DFT results

Crystal & Symmetry & Case & Theory & Remark & Electron effective mass m* [m_e] \\
\hline
Ag3LaGa2O6 & C2/m & -1% uniaxial strain along [100] & DFT (PBEsol) & - & 0.40 \\
Li2CN2 & I4/mmm & - & optB88-vdW & - & 0.82 \\
Ta$_2$Co$_2$AlAs & Ama2, no. 40 & - & DFT (PBEsol) & doubtful & 2.09 \\
CsHgInF$_6$ & P312, no. 149 & - & r2SCAN meta-GGA & - & 0.75 \\
C4H12F4O2Se2Sn2 & P-1 & at 0.5 GPa & HSE06+D3(BJ) & doubtful & 1.54 \\
carbon ditelluride (CTe$_2$) & Pbcn, no. 60 & +1.6% biaxial strain parallel to (001) & r2SCAN+D3(BJ) & doubtful & 0.79 \\
TlGaF$_6$ & R-3, no. 148 & +3% biaxial strain parallel to (0001) & HSE06 hybrid DFT & - & 0.52 \\
TlCaSbBr6 & P312 & - & DFT-LDA & doubtful & 0.72 \\
BeZn$_2$Se$_2$Te & P3m1, no. 156 & +2.25% (10-10) biaxial strain, out-of-plane dimension fixed & TM & - & 0.14 \\
ZrSnSe$_2$S$_2$ & P-4, no. 81 & under 6 GPa & DFT (PBEsol) & - & 0.44 \\
Ba2SOCl2 & C2 & - & DFT-LDA & - & 0.98 \\
K2PdF6 & Fm-3m & - & DFT (PBEsol) & - & 1.98 \\